Computed values

| crystal | method | remark | result |
|---|---|---|---|
| α-B6O (10-11) contacted by hexagonal Re (10-10) | r²SCAN+rVV10 with HSE06 band edges | this method failed a lab check: a barrier's change between two metals on one substrate | electron Schottky barrier 0.833 eV; hole Schottky barrier 1.97 eV |
| rhombohedral KErS2 (10-14) contacted by tetragonal HfSiS (001) | r²SCAN+rVV10 with HSE06 band edges | this method failed a lab check: a barrier's change between two metals on one substrate; 4f levels left out | electron Schottky barrier 2.29 eV; hole Schottky barrier 0.905 eV |
| I4/mcm Ta2B(001) on P4/nmm LaCuOS(001) | r²SCAN+rVV10 with HSE06 band edges | this method failed a lab check: a barrier's change between two metals on one substrate | electron Schottky barrier 1.41 eV; hole Schottky barrier 1.45 eV |
| Fd-3m YNi2(100) on Pm-3m Sr3BiN(100), fit 2 | r²SCAN+rVV10 with HSE06 band edges | this method failed a lab check: a barrier's change between two metals on one substrate | electron Schottky barrier 0.644 eV |
| P63/mmc Zr2InN(0001) on P-421m BaS3(001) | r²SCAN+rVV10 with HSE06 band edges | this method failed a lab check: a barrier's change between two metals on one substrate | electron Schottky barrier 0.309 eV; hole Schottky barrier 2.14 eV |
| tetragonal Cu2WS4 (001) contacted by cubic LaS (100), coincidence cell 2 | r²SCAN+rVV10 with HSE06 band edges | this method failed a lab check: a barrier's change between two metals on one substrate | electron Schottky barrier 0.369 eV; hole Schottky barrier 1.93 eV |
| triclinic Te3SeO8 (001) contacted by hexagonal C (0001) | r²SCAN+rVV10 with HSE06 band edges | this method failed a lab check: a barrier's change between two metals on one substrate | electron Schottky barrier 1.45 eV; hole Schottky barrier 2.46 eV |
| interface between K and BeTe (001) | r²SCAN with HSE06 band edges | this method failed a lab check: a barrier's change between two contacts on one III–V crystal; this method failed a lab check: a barrier's change between two nitrides or other such compounds on Si or Ge | electron Schottky barrier 2.15 eV; hole Schottky barrier 0.255 eV |
| hexagonal AlN (10-10) contacted by hexagonal Ru (10-10), coincidence cell 2 | r²SCAN+rVV10 with HSE06 band edges | this method failed a lab check: a barrier's change between two metals on one substrate | electron Schottky barrier 3.10 eV; hole Schottky barrier 2.54 eV |
| Fm-3m Pt(111) on P21/c La2SiO5(10-1) | r²SCAN+rVV10 with HSE06 band edges | this method failed a lab check: a barrier's change between two metals on one substrate | electron Schottky barrier 3.40 eV; hole Schottky barrier 2.84 eV |
| Fddd TiGe2(010) on P3121 AlPO4(0001) | r²SCAN+rVV10 with HSE06 band edges | this method failed a lab check: a barrier's change between two metals on one substrate | electron Schottky barrier 3.47 eV; hole Schottky barrier 4.37 eV |
| olivine-type BeAl2O4 (100) contacted by hexagonal TaB2 (0001), coincidence cell 2 | r²SCAN+rVV10 with HSE06 band edges | this method failed a lab check: a barrier's change between two metals on one substrate | electron Schottky barrier 4.41 eV; hole Schottky barrier 3.99 eV |
| tetragonal BaWO4 (001) contacted by hexagonal NiAs (10-11) | r²SCAN+rVV10 with HSE06 band edges | this method failed a lab check: a barrier's change between two metals on one substrate | electron Schottky barrier 1.82 eV; hole Schottky barrier 4.40 eV |
| tetragonal TeO2 (110) contacted by hexagonal Ti5Si3 (0001) | r²SCAN+rVV10 with HSE06 band edges | this method failed a lab check: a barrier's change between two metals on one substrate | electron Schottky barrier 1.29 eV; hole Schottky barrier 2.83 eV |
| cubic LaAlO3 (110) contacted by B2 ErMg (110) | r²SCAN+rVV10 with HSE06 band edges | this method failed a lab check: a barrier's change between two metals on one substrate; 4f levels left out | electron Schottky barrier 0.323 eV; hole Schottky barrier 4.55 eV |
| β-YSF (0001) contacted by hexagonal Ta4AlC3 (0001) | r²SCAN+rVV10 with HSE06 band edges | this method failed a lab check: a barrier's change between two metals on one substrate | electron Schottky barrier 0.751 eV; hole Schottky barrier 2.78 eV |